DFT results

The (100) surface of Ag2NiSn [Pmn21] (4.6 Å film) was studied in PBEsol, where its average nearest-neighbour interatomic distance equals 2.642 Å, its film thickness (nucleus to nucleus) equals 2.534 Å and its smallest interatomic separation equals 2.590 Å.